First-principles data

formula & symmetry & theory & result \\
\hline
TaNbWMo & F-43m & PET-OMat-S (machine-learned potential) & bulk elastic modulus 225 GPa \\
Ta2Ru & I4/mcm & DFT-LDA & mean density of states in a window of roughly ±0.2 eV centred on E_F 0.978 states/eV per atom \\
ordered Ge0.5Si0.5O2 & Cc & r²SCAN & formation energy per atom -2.4 eV atom⁻¹ \\
CuAl6Si2 & P-62m & r²SCAN & formation energy per atom 0.0 eV atom⁻¹ \\
L12 PdCu3 & - & DFT-LDA & lowest zone-center optical phonon frequency (negative if imaginary) 155.2 cm^-1 \\
Au2CdSiTe4 & I-42m & MS1 & mean atomic volume 30 Å^3/atom \\
Mg3Ti2Ru & P4/mmm & r²SCAN & ρ_0λ along c 31.96 10⁻¹⁶ Ω m² \\
TiBiS2 & P-6m2 & r²SCAN & magnetic moment per atom 0.2 Bohr magnetons per atom \\